Simulation summary

According to r2SCAN, Fe2CoNiB4 (space group Amm2) (+0.5% biaxial strain in the (010) plane) has an electronic density of states near the Fermi level (within about 0.2 eV) of 0.353 states/eV per atom, a spin polarization around the Fermi energy of 29.41 % and a maximum site-projected spin moment of 1.275 Bohr magnetons.